Al3MoC4 [R-3m, #166], fixed Ti3MoC4 cell by HSE03 -> calculated E_gap 0.00 eV